r²SCAN gives LuBi₃O₆ (R3̄) a separation between the STH level and the top of the valence band of 1.21 eV and a self-trapping energy of the hole polaron of 0.439 eV. r2SCAN+rVV10 gives ThSiS (I4/mmm) a formation enthalpy of -1.52 eV per atom. r²SCAN gives Ca₂PdIn₈ (P4/mmm) a magnetic moment per atom of 0.00 Bohr magnetons per atom. r²SCAN predicts that nitrogen at an interstitial site in Ti₂WPd (P4/mmm) has a N binding energy (one added atom) of 1.91 eV, a V(host + one N atom) − V(host) of 7.7 Å³ and a total magnetic moment of the cell with one extra N atom relative to the pristine cell of 0.00 μ_B. HSE06 gives Sc₂NbN₃ (P3̄m1) a calculated energy gap of 0.00 eV. r2SCAN+rVV10 predicts that ZnInAlTe₄ (I4̄) has a formation enthalpy of -0.51 eV per atom. HSE06 predicts that Ga₂SeS₂ (I4₁md) has a calculated direct band gap of 3.51 eV and a calculated band gap including spin-orbit coupling of 3.44 eV. r²SCAN predicts that the (0001) K₅CuSb₂ surface (R3̄m) has a surface energy per unit area of 0.26 J m-2. r2SCAN+rVV10 gives LuCuTe₂ (P3m1) a formation enthalpy of -0.95 eV per atom. r2SCAN+rVV10 predicts that Ca3Al2O6 (I4/mmm) has a vertical energy gap from the conduction band edge to the next band up of 1.24 eV, a minimum energy spacing between the highest and second-highest valence bands near the band edge of 0.17 eV, a hole effective mass in the lightest direction of 0.71 m0, a splitting between the spin-up and spin-down valence band maxima of 0.00 eV and a separation ΔE between the top valence band and the next lower band at the hole band edge of 0.20 eV. r2SCAN+rVV10 predicts that the (0001) surface of ErInTe2 (R-3m) has a surface energy per unit area of 0.26 J m-2. r²SCAN predicts that the (100) surface of TiCu2 (Cmcm) has a vacuum work function of 4.80 eV. GGA-PBEsol gives Co₂Si (Pnma) a B0 of 253 GPa. HSE06 gives LiGeSbTe3 (P1) a calculated direct band gap of 0.42 eV and a calculated band gap including spin-orbit coupling of 0.35 eV. r2SCAN+rVV10, against HSE06's band edges gives sodium substituting for cadmium in Mg₂Cd₂TeSe₃ (C2) an acceptor transition level relative to the valence band maximum of 0.79 eV, a depth ΔE of the deepest defect level from the closer of Ec and Ev of 0.79 eV, a defect emission peak energy of 1.15 eV and a classical carrier capture barrier ΔEb of 0.75 eV. r2SCAN+rVV10 predicts that Ag₆HfF₁₂ (R3̄) has a formation enthalpy of -1.99 eV per atom. RPBE predicts that the (001) surface of Ti4MoC5 (I4/m) has a ΔE_ads of undissociated H₂O at the RPBE level of -0.25 eV. derived from HSE06, and from a hydrogen-like model (on r2SCAN's band mass), and from the study of a defect (r2SCAN, against HSE06's band edges) gives F on O's site in Bi2O2S (Pnnm) a formation energy of the ionized donor at the CBM of 0.47 eV. HSE06 gives CdSiN₂ (Pna2₁) a calculated energy gap of 2.81 eV. HISS gives Ga₃SiCN₃ (Pm) a band gap calculated with HISS of 4.65 eV and a calculated HISS minimum direct gap minus fundamental gap of 0.00 eV. DD-RSH-CAM predicts that wurtzite LiBr has a calculated Eg (DD-RSH-CAM) of 8.33 eV. Measurements on LiBr (NaCl structure, Fm-3m) find a band gap of 7.95 eV. r2SCAN+rVV10 predicts that TiMoB (Cmcm) has a V/N of 12.1 Å3/atom. r²SCAN predicts that Hf₂BBi (P6₃/mmc) (rich: Bi) has a surface energy of the easiest face's energetically favored termination at the upper limit of the Bi chemical potential of 0.15 J m-2 and a work function Φ for the most stable facet and termination at the Bi-rich limit of 4.67 eV. r²SCAN predicts that LiHf₂₄Si₁₅ (Imm2) has a V/N of 18.0 Å3/atom. r2SCAN+rVV10 predicts that the (110) Cu₂InAlS₄ surface (I4̄) has a surface energy per unit area of 0.73 J m-2. r2SCAN+rVV10 predicts that the (10-14) surface of MoSe7F48 (R-3) has a surface energy per unit area of 0.12 J m-2. r²SCAN predicts that kusachiite (Bi₂CuO₄) has a formation enthalpy of -1.16 eV per atom. r²SCAN gives GaTi₃N₂ (P6₃/mmc) a surface energy of the easiest face's energetically favored termination at the upper limit of the N chemical potential of 1.69 J m-2 and a work function Φ for the most stable facet and termination at the N-rich limit of 3.56 eV. G0W0@r2SCAN predicts that Ba2SiSe4 (P21/m) (start: r²SCAN) has a minimum direct gap from r²SCAN-based G₀W₀ of 3.98 eV and a smallest vertical gap minus band gap by single-shot GW on r2SCAN orbitals of 0.00 eV. r²SCAN gives AgPtTe₄ (P2/m) a V/N of 26.7 Å3/atom. r2SCAN, over all directions predicts that NaTlO₂ (R3̄m) has a me* of 0.27 m0. r2SCAN+U gives HfV2O6 (Pbcn) a G of 99 GPa and an E of 260 GPa.